| Compound | Space group | Functional | Remark | Alloy formation enthalpy from the C2/m parent compounds NaInP and NaInAs [meV per atom] |
|---|---|---|---|---|
| AsIn₄Na₄P₃ | P1 | r2SCAN+D3(BJ) | doubtful: it includes the strain energy of another functional's geometry | 1.008 |